Computed values

rev-vdW-DF2 gives CH2CH(CH2)O* → CH2CHCH2* + O* on Mo(110) a C-O separation at the saddle point for the dissociating bond of 1.73 Å, an absolute value of the transition-state imaginary frequency, frozen slab of 426 cm⁻¹, a net Bader charge of the adsorbate at the transition state of -1.49 e and a ZPVE correction to the forward barrier height of -0.04 eV. PBE0-D3(BJ)//ωB97X-D3(BJ) predicts that gaseous TiCp(OH)2 (name: (cyclopentadienyl)dihydroxotitanium) (remark: not checked against measurements) has a vertical ionization potential of 6.90 eV and an adiabatic ionization potential of 6.74 eV. r2SCAN+rVV10 gives the reaction Si3H8(g) → SiH(SiH3)2* + H* (dissociative adsorption; SiH(SiH3)2 goes to the Ge atom and H to the Si atom) at the two atoms of one dimer (bare Si and bare Ge) on clean Si(001)-(2×1) (surface supercell of 2.36 nm²) a zero-point energy correction to the activation energy from the adsorbed state of -0.01 eV, a zero-point vibrational contribution to the energy of the activated complex, relative to the separated reactants of -0.01 eV, a ΔZPE_ads before reaction of 0.00 eV and a zero-point vibrational contribution to the energy of reaction, with the separated reactants as the zero of energy and the product as the final state of 0.02 eV. optB88-vdW//rev-vdW-DF2 gives the reaction CC(O)CC(CF3)O* → CC(O)CC(CF2)O* + F* on Al-terminated θ-CuAl2(001) (remark: the same calculation in rev-vdW-DF2 missed its lab check; the surface itself rearranges) an E_a from the adsorbed reactant of 0.20 eV. RPBE//rev-vdW-DF2 predicts that Rh(211): cyclo[CH(O)CHCH2CH2CHCH]* → cyclo[CH(O)CHCH2CHCHCH]* + H* has an E_a from the adsorbed reactant of 0.66 eV. scalar-relativistic r2SCAN gives an isolated neutral Tl–Bi atom pair (lowest of the calculated electronic states) a HOMO level at 1 Å separation of -2.32 eV, a HOMO level at 1.1 Å separation of -4.29 eV, a HOMO level at 1.2 Å separation of -6.14 eV, a HOMO level at 1.3 Å separation of -6.69 eV, a HOMO level at 1.4 Å separation of -6.29 eV and a HOMO level at 1.5 Å separation of -6.01 eV. HISS predicts that a substitutional Ag impurity at the Hf site in monoclinic hafnium oxide (P21/c) (total magnetic moment 1 μB for q = 0 and 0 μB for q = -1) (remark: one charge is never the lowest (negative U); such values missed their lab check) has an emission FWHM at 0 K for electron capture in charge state 0 of 0.57 eV. RPBE//rev-vdW-DF2 gives Al(C2H5)I* → Al(C2H5)* + I* on Al/Sc-terminated Al3Sc(111) an E_a from the adsorbed reactant of 0.04 eV. r2SCAN+rVV10 gives the etch step (*C)3Si(OH) + HBr(g) → (*C)3SiBr + H2O(g) (HBr replacing OH) on OH-terminated 4H-SiC(0001) (one OH per surface Si atom) (in-plane cell area of 0.98 nm²) (remark: on the hexagonally stacked one of this polytype's two terraces) an E_HOMO (slab, before reaction, vs. vacuum) of -5.79 eV, an E_LUMO − E_vac of the slab before reaction of -3.01 eV, a highest occupied orbital energy ε_HOMO of the slab relative to E_vac (post-step, any volatile product removed) of -5.96 eV and a slab LUMO energy vs. vacuum after reaction, with any gas-phase product removed of -3.20 eV. RPBE//r2SCAN+rVV10 gives the reaction Al(HCOO)* + F* + HCOOH(g) → Al(HCOO)2* + HF(g) at a top Al atom (originally bonded to 2 O and 2 F) on amorphous Al2O3 with 7.2 F/nm² (cell area 1.11 nm²) (remark: not checked against measurements; a state may be metastable; one patch of a glass that a learned potential made; the surface is metastable, as it has a lower form) a ΔE_rxn for the ligand-uptake step of 0.65 eV. DFT-r2SCAN predicts that a Ga atom (bonded to 5 O; 3.81 Å from the defect) at an O vacancy holding two H (charge +2; as one H on metal and a hydroxyl; the missing O was bonded to 3 Ga; nearest metals Ga at 1.8 Å, Ga at 1.9 Å, Ga at 2.4 Å, Ga at 3.1 Å and Ga at 3.5 Å) in a-Ga2O3 (remark: such values missed their lab check; a learned potential made the glass) has a NQCC C_Q for Ga-71 of 15.2 MHz and an asymmetry η_Q of the quadrupole coupling tensor of 0.83. PBE0-D3(BJ)//ωB97X-D3(BJ) predicts that the gas-phase electron-impact dissociative ionization SnH3 + e⁻ → H⁺ + SnH2 + 2e⁻ (remark: not checked against measurements) has a thermodynamic threshold energy at 0 K of 15.67 eV. r2SCAN+rVV10 gives the reaction Si-N + H2O → Si-OH + H-N of one molecule with one Si-N bond in amorphous SiBCN with 8 at.% H (Si28B24N54C8H10 model) (attack on Si bonded to 3 N and 1 C, at one 1.86 Å bond chosen for a low-energy TS, the leaving N linking 3 Si with angles of 107° and 119° to that bond) (remark: the glass is a bond-switching model; this glass's gap and easiest reactions may be those of defects) a ZPVE contribution to the reactant-complex energy (w.r.t. the infinitely separated molecule and glass) of 0.11 eV, a ΔE_ZPE at the TS (vs. free gas + empty glass) of 0.00 eV and a change in zero-point energy on reaction (from the free molecule and the empty glass) of 0.13 eV. B2GP-PLYP-D3(BJ)//ωB97X-D3(BJ) gives the gas-phase ion-pair formation e⁻ + InMe → In⁺ + CH3⁻ + e⁻ (remark: not checked against measurements) a thermodynamic threshold energy at 0 K of 7.95 eV. r2SCAN+rVV10//rev-vdW-DF2 predicts that the reaction NH* → H* + N* on Mo/N-terminated β-Mo2N(001) (remark: the same calculation in rev-vdW-DF2 missed its lab check) has an E_a from the adsorbed reactant of 1.09 eV. r2SCAN+rVV10 gives the Si-terminated fluorite NiSi2(111) / one sheet of graphene / Si-terminated fluorite NiSi2(111) junction (listed from the bottom up, matched at 3:7:3 surface cells, strained by up to 0.7%, each crystal's close-packed rows turned from the last one's by 11° then 11°, the two leads aligned, taking the sheet's zigzag rows) (remark: an idealized interface) an interlayer spacing (between the graphene and the upper NiSi2) of 3.37 Å and a shortest C-Si distance (between the graphene and the upper NiSi2) of 3.41 Å. DFT-PBEsol gives Pd (palladium) (Fm-3m) (tensile axis ∥ [110], all other σ_ij = 0) a true axial stress σ_t under 1% tensile strain of 1.31 GPa, a true axial stress σ_t under 2.5% tensile strain of 2.69 GPa, a true axial stress σ_t under 5% tensile strain of 3.85 GPa, a true axial stress σ_t under 7.5% tensile strain of 4.47 GPa, a true axial stress σ_t under 8.8% tensile strain of 4.71 GPa and a true axial stress σ_t under 10% tensile strain of 4.77 GPa. HSE06-D3(BJ)//r2SCAN+rVV10 gives the reaction SiHCl3(g) → SiCl3* + H* (dissociative adsorption; SiCl3 goes to the Si rest atom and H to the Si adatom) at an adatom and the nearest rest atom (bare Si and bare Si) on clean Si(111)-2×2 with adatoms (simulation cell of area 1.54 nm²) (remark: r2SCAN+rVV10 missed its lab check on barriers; a barrierless path may exist) an E_a (from the adsorbed state) of 0.35 eV, a transition-state energy relative to the separated reactants of -0.25 eV, a reverse barrier of 2.25 eV and an overall barrier height, max(E_j − E_i) over all states i and later states j of 0.35 eV. transition-state theory with Eckart tunneling on ωB97M-V//ωB97X-D3(BJ) gives the gas-phase protolysis Ru(EtCp)(dmpd) + HI → Ru(EtCp)I + Hdmpd (Hdmpd: 2,4-dimethyl-1,3-pentadiene, dmpd: 2,4-dimethylpentadienyl) (remark: this method missed its lab check on rates; a far lower saddle may exist) a common logarithm of the high-pressure limiting rate coefficient in cm³ molecule⁻¹ s⁻¹ at 100 °C of -17.1, a common logarithm of the high-pressure limiting rate coefficient in cm³ molecule⁻¹ s⁻¹ at 200 °C of -15.9, a common logarithm of the high-pressure limiting rate coefficient in cm³ molecule⁻¹ s⁻¹ at 300 °C of -15.6 and a common logarithm of the high-pressure limiting rate coefficient in cm³ molecule⁻¹ s⁻¹ at 400 °C of -15.3. rev-vdW-DF2 on r2SCAN+rVV10 geometries gives free-standing monolayer 1H-MoS2 with one Nb_Mo substitutional defect and one adsorbed Na atom (remark: the same calculation in r2SCAN+rVV10 missed its lab check) a binding energy at the most stable site, relative to the free atom (positive = bound) of 3.07 eV, a penetration transition-state energy vs. free atom of 6.28 eV, an energy of the lowest-energy site referenced to the adatom on the pristine sheet of -1.88 eV and an E_TS for penetration vs. adatom on the pristine sheet of 7.47 eV. r2SCAN+rVV10 gives a C atom (in C2H5; bonded to 3 H and C) of reacted ZnEt2 (split into C2H5Zn (on Al) and C2H5 (on Al)) on adsorbate-free Al(111) (areal coverage of 0.91 per square nanometer) (remark: other products may be lower) a C-H bond distance of 1.09 Å, a r(C-C) of 1.53 Å and a height z (z = 0 at the top heavy atom of the adsorbate-free surface) of 3.4 Å. DFT (LDA) gives bilayer WSe2 (bottom)/MoSSe (top, Se-Mo-S going up) with stacking sequence AbA CaC (registry given bottom first, anions in caps, strained to a shared lattice constant a) (remark: not checked against measurements) a stacking energy relative to AbA BcB of 0.55 meV per unit cell, a vertical separation between the closest atomic planes of neighboring layers of 3.090 Å, an electrostatic potential difference (vacuum above minus vacuum below) of -696.9 mV, an ω_shear (rigid layers) of 18.8 cm⁻¹ and an interlayer breathing mode frequency in the rigid-layer approximation of 29.0 cm⁻¹. r2SCAN + Boltzmann transport with a constant mean free path gives LaAl (Cmcm) (r²SCAN geometry, cell setting with c < b < a) (remark: this method missed its lab check; the bands' parts of the mean Hall coefficient nearly cancel, so unequal scattering could change even its sign; so anisotropic that a polycrystal's value can lie far from the mean) an ordinary Hall coefficient R_0 at 295 K in a weak field parallel to a (negative for electron-like carriers) of -11.8 ×10⁻¹⁰ m³/C, an ordinary Hall coefficient R_0 at 295 K in a weak field parallel to b (negative for electron-like carriers) of 14.0 ×10⁻¹⁰ m³/C, a low-field ordinary Hall coefficient R_H at 295 K for B ∥ c of -14.4 ×10⁻¹⁰ m³/C and a 295 K ordinary Hall coeff. (low field, avg. over directions, − for electrons, + for holes) of -4.05 ×10⁻¹⁰ m³/C. HSE06 on r2SCAN geometries predicts that a Ga atom (bonded to 4 O; 2.90 Å from the defect) at an O vacancy holding one H (charge -1; as H on metal; the missing O was bonded to 2 Ga and 1 Zn; nearest metals Ga at 1.9 Å, Zn at 2.5 Å, Ga at 2.9 Å, Ga at 3.1 Å and In at 3.6 Å) in a-InGaZnO4 (remark: such values missed their lab check; a learned potential made the glass; metals trap two of the electrons, and in HSE06 such forms are almost never as stable as charge +1; includes a lasting rearrangement of the glass) has a NQCC C_Q for Ga-71 of 14.6 MHz. DFT-r2SCAN predicts that Cu transport along the Σ7 symmetric tilt grain boundary of fcc Au (boundary plane (321), tilt axis [-111]) (remark: this method missed its lab check) has a sum of migration energy along [-111] and any defect formation energy of 0.77 eV and a sum of migration energy along [1-45] and any defect formation energy of 0.83 eV. DFT-r2SCAN predicts that interstitial oxygen near the interface between amorphous Al2O3 and the underlying amorphous InGaZnO4 (1.5 Å from interface 1 in a-InGaZnO4, bonded to 1 O for q = +2 and to 1 Al + 1 Ga for q = -2, E_F at the VBM of a-InGaZnO4, relative to O2 molecules) (remark: one site in one model; includes a wider rearrangement of the stack; the defect moves or rebonds away from this site; not converged with the cell's size; its depth differs with its charge; not checked against measurements) has a formation energy for a defect charge of -2 of 1.63 eV. transition-state theory on ωB97M-V//r2SCAN+rVV10 predicts that the reaction [C2H3O2]* + Ti(NMe2)4 → NMe2* + [C2H3O2]Ti(NMe2)3 (Ti(NMe2)4 = tetrakis(dimethylamido)titanium) at a full inhibitor layer of acetic acid (bound by AcOH + OH* → C2H3O2* + H2O; 3.4 per nm²) on amorphous SiO2 surface with an OH density of 4.1 nm⁻² (A = 1.45 nm², P = 10 Pa) (remark: not checked against measurements; from a constrained structure, not a true saddle; one patch of a glass that a learned potential made; the separated products may be too high; the slab has a lower form; with estimated vibrations) has a lg(r_net / s⁻¹) per site, competing pathways excluded, T = 150 °C of -5.9, a lg(r_net / s⁻¹) per site, competing pathways excluded, T = 250 °C of -6.0 and a lg(r_net / s⁻¹) per site, competing pathways excluded, T = 350 °C of -6.1. DFT-HSE06 gives Li on Al's site in wurtzite AlN (P63mc) (in its lowest form at each charge) (remark: not checked against measurements) a trap level E_t − E_v (−/2−) of 1.80 eV, a linear pressure coefficient of ε(-1/-2) − E_VBM of 2 meV/GPa and a d[E_C − ε(-1/-2)]/dP of 41 meV/GPa. rev-vdW-DF2 on r2SCAN+rVV10 geometries gives a lone molybdenum (Mo) atom on free-standing pristine monolayer 1H-WSe2, lattice stretched 2% in both in-plane directions (remark: the same calculation in r2SCAN+rVV10 missed its lab check) a binding energy at the most stable site, relative to the free atom (positive = bound) of 2.80 eV. harmonic transition-state theory on rev-vdW-DF2 predicts that Ir(211): cyclo[CH2CH2CH2CH2CHCH]* → cyclo[CH2CH2CH2CHCHCH]* + H* (remark: this method missed its lab check on barriers) has a 200 °C forward rate constant, log10(k/s⁻¹) of 11.7, a 300 °C forward rate constant, log10(k/s⁻¹) of 12.0, a 400 °C forward rate constant, log10(k/s⁻¹) of 12.1, a log₁₀(k_−1/s⁻¹), reverse step, per site with θ = 1 for each reacting adsorbate, T = 300 °C of 2.9 and a log₁₀ of the surface reaction probability per collision from the gas phase at 300 °C of 0.0. ωB97M-V//ωB97X-D3(BJ) gives the gas-phase fragmentation [Ru(CO)3(N2)]⁺ → [Ru(CO)2(N2)]⁺ + CO (remark: not checked against measurements; unsure, as CCSD(T) disagrees) a dissociation energy at 0 K of 1.56 eV. PBEsol ΔSCF on r2SCAN+rVV10 geometries predicts that a surface Co atom (bonded to 7 Si, and to Ti of the adsorbate; 0.4 Å below the adsorbate-free surface's top heavy atom) beside intact adsorbed TiCl4 on adsorbate-free (111) surface of CoSi2 with Si/Co/Si as its top three atomic layers (areal coverage of 0.91 per square nanometer) (remark: its lab check passed, but had no case like this; at best metastable, as a reacted form is lower) has a XPS chemical shift of Co 2p3/2 from the substrate component of 0.19 eV.